Calculated properties

According to rVV10, ErSeI (space group Pmmn) (remark: not the ground state) has a longest I bond length in the first coordination shell of 3.052 Å. According to r²SCAN+rVV10, SnBrI (space group Pnma) (+1% biaxial strain in the (001) plane) has a longest I bond length in the first coordination shell of 3.072 Å and a strain perpendicular to the (001) plane of -0.901 %. According to HSE06+D3, C3H4I2O2 (space group P21/c) (at 0.5 GPa) has a longest I bond length in the first coordination shell of 2.139 Å and a ΔV/V_0 of -5.684 %. At the r²SCAN+rVV10 level, CdGeI4 (space group C2/m) (at 4 GPa) shows a longest I bond length in the first coordination shell of 2.950 Å and a ΔV/V_0 of -12.92 %.